Calculated properties

We ran LAK on CaAu2 in Imma (relaxed using the r2SCAN functional, a the shortest axis and c the longest) and found that its ballistic-limit conductance per cross-sectional area, current crossing the (001) plane is 0.477 ×10¹⁵ S/m², its ballistic-limit conductance per cross-sectional area, current crossing the (100) plane is 0.508 ×10¹⁵ S/m², its ballistic-limit conductance per cross-sectional area, current crossing the (010) plane is 0.354 ×10¹⁵ S/m², its ballistic-limit conductance per cross-sectional area, current crossing the (110) plane is 0.497 ×10¹⁵ S/m², its ballistic-limit conductance per cross-sectional area, current crossing the (101) plane is 0.505 ×10¹⁵ S/m² and its ballistic-limit conductance per cross-sectional area, current crossing the (011) plane is 0.421 ×10¹⁵ S/m².
We ran PBEsol on LaPt2B in P6222 (geometry optimized at the r²SCAN level) and found that its ballistic-limit conductance per cross-sectional area, current crossing the (0001) plane is 0.305 ×10¹⁵ S/m², its ballistic-limit conductance per cross-sectional area, current crossing the (10-10) plane is 0.222 ×10¹⁵ S/m², its ballistic-limit conductance per cross-sectional area, current crossing the (11-20) plane is 0.224 ×10¹⁵ S/m² and its ballistic-limit conductance per cross-sectional area, current crossing the (10-11) plane is 0.254 ×10¹⁵ S/m².
We ran HSE06 on CrB-type YSi in Cmcm (remark: not checked against measurements) and found that its ballistic-limit conductance per cross-sectional area, current crossing the (001) plane is 0.695 ×10¹⁵ S/m², its ballistic-limit conductance per cross-sectional area, current crossing the (100) plane is 0.194 ×10¹⁵ S/m², its ballistic-limit conductance per cross-sectional area, current crossing the (010) plane is 0.280 ×10¹⁵ S/m², its ballistic-limit conductance per cross-sectional area, current crossing the (110) plane is 0.212 ×10¹⁵ S/m², its ballistic-limit conductance per cross-sectional area, current crossing the (101) plane is 0.536 ×10¹⁵ S/m² and its ballistic-limit conductance per cross-sectional area, current crossing the (011) plane is 0.658 ×10¹⁵ S/m².
We ran RPBE on LiIrGa2 in Fm-3m (remark: not checked against measurements) and found that its ballistic-limit conductance per cross-sectional area, current crossing the (001) plane is 0.920 ×10¹⁵ S/m², its ballistic-limit conductance per cross-sectional area, current crossing the (110) plane is 0.888 ×10¹⁵ S/m², its ballistic-limit conductance per cross-sectional area, current crossing the (111) plane is 0.895 ×10¹⁵ S/m² and its mean ballistic G/A, averaged over all planes is 0.903 ×10¹⁵ S/m².